Calculations on an isolated sheet of Hf3 S5 Te1 (space group P31m) (1L) with HSE06+D3 yield a calculated minimum direct band gap of 2.205 eV. With HLE17, we obtain for As substituting for P in RbPS3 (space group Immm) (1 in 8) a calculated largest spacing between adjacent energy levels near the Fermi level of 1.871 eV and a calculated energy gap between occupied and unoccupied states of 1.871 eV. With optB88-vdW, we obtain for Sc replacing Hf in Bi4 Hf1 Zr3 (space group Pmmn) (1 out of 4) (remark: doubtful: it includes the strain energy of another functional's geometry) a substitution energy of -0.75 eV. Calculations on N replacing O in La3 O2 Sn1 (space group I4/mmm) (1 out of 10) with r2SCAN yield a unit-cell edge length a of 4.826 Å, a c-axis lattice parameter of 12.29 Å, a mean dopant–neighbour distance over the 5 closest atoms of 2.455 Å and an atomic volume change ΔΩ/Ω0 of 0.390 %. Calculations on Cu replacing Zn in zinc monoxide (ZnO) (space group P3m1) (1 out of 18) with PBEsol yield a net spin magnetic moment per cell of 1 μ_B and a maximum atom-resolved spin moment of 0.552 μ_B. With PBEsol, we obtain for Ge1 Rh2 Si1 Sr2 (space group P4mm) a N(E) within ~0.4 eV of EF of 0.523 states/eV per atom. With MS1, we obtain for the Al1 As3 In2 (10-10) surface (space group P-3m1) (slab thickness = 16.9 Å) (remark: doubtful: it includes the strain energy of another functional's geometry) a surface energy σ of 0.57 J m⁻². With HSE06, we obtain for Au1 In1 Sn1 (space group C2/m) a N(E) within ~0.4 eV of EF of 0.390 states/eV per atom.